Task: estimate the GGA-PBEsol result for Ga2Al2P3Sb (R3m).
Answer: frequency of the lowest Γ-point optical mode (negative values denote imaginary frequencies) 44.64 cm⁻¹

Q: What does SevenNet-l3i5 (machine-learned potential) give for HfNiSi3 (P2/m)?
A: The frequency of the lowest Γ-point optical mode (negative values denote imaginary frequencies) is -31.74 cm⁻¹.

Q: What does HSE give for Hf5Ru3 (P4/mmm)?
A: The frequency of the lowest Γ-point optical mode (negative values denote imaginary frequencies) is 52.00 cm⁻¹.

Task: estimate the GGA-PBEsol result for VCrP (P-31m).
Answer: frequency of the lowest Γ-point optical mode (negative values denote imaginary frequencies) 84.42 cm⁻¹

Task: estimate the PET-MAD-S 1.6 (machine-learned potential) result for HfSi6C3Ge4 (R3m).
Answer: frequency of the lowest Γ-point optical mode (negative values denote imaginary frequencies) 23.93 cm⁻¹

Q: What does PET-MAD-S 1.6+D3(BJ) (machine-learned potential) give for Ag2TeI6 (R-3)?
A: The frequency of the lowest Γ-point optical mode (negative values denote imaginary frequencies) is 28.75 cm⁻¹.

Q: What does MACE-MPA-0 (machine-learned potential) give for MnHg3Se4 (P-43m)?
A: The frequency of the lowest Γ-point optical mode (negative values denote imaginary frequencies) is 12.11 cm⁻¹.

Task: estimate the MACE-MPA-0+D3(BJ) (machine-learned potential) result for CdSn3O4 (I4mm).
Answer: frequency of the lowest Γ-point optical mode (negative values denote imaginary frequencies) 34.91 cm⁻¹

Task: estimate the PET-MAD-S 1.6 (machine-learned potential) result for Nb3Al2 (P4/mbm).
Answer: frequency of the lowest Γ-point optical mode (negative values denote imaginary frequencies) 105.5 cm⁻¹

Task: estimate the MACE-MPA-0 (machine-learned potential) result for MgCoIrSn (F-43m).
Answer: frequency of the lowest Γ-point optical mode (negative values denote imaginary frequencies) 151.6 cm⁻¹

Q: What does PET-MAD-S 1.6 (machine-learned potential) give for Be2Hf (P6/mmm)?
A: The frequency of the lowest Γ-point optical mode (negative values denote imaginary frequencies) is 381.3 cm⁻¹.

Task: estimate the PET-OMat-S (machine-learned potential) result for AuNi2In2 (I4mm).
Answer: frequency of the lowest Γ-point optical mode (negative values denote imaginary frequencies) 42.83 cm⁻¹